Simulation summary

Calculations on Bi1 O3 Sc1 (space group Cc) (biaxial ε_∥ = +1.5%, (001) plane) with PET-OMAD-S (machine-learned potential) (remark: without LO-TO splitting) yield a highest optical phonon frequency at Γ of 637 cm⁻¹. Calculations on Pt1 S1 Si1 (space group Pca2₁) with PET-MAD-S 1.6 (machine-learned potential) (remark: without LO-TO splitting) yield a highest optical phonon frequency at Γ of 434 cm⁻¹.